Computed values

According to r2SCAN+rVV10, AcPr2Tl3S6 [C2/m] (remark: 4f levels left out) has an E above hull of 17 meV/atom, a calculated density of 6.27 g/cm³ and a formation energy with SOC of -1.642 eV per atom. According to r2SCAN, CoNi3Cu2 [P-3m1] has a volume per atom of 10.9 Å³ per atom. At the r2SCAN level, ordered W0.5Mo0.5Be2 [P-3m1] shows a density of states at the Fermi level of 0.30 per eV per atom. According to r2SCAN, SrPtGaAl2 [I4mm] has a color coordinate L* of 84, a colour parameter a* of -1, a yellowness (b*) of 10 and a metric chroma C*_ab of 10.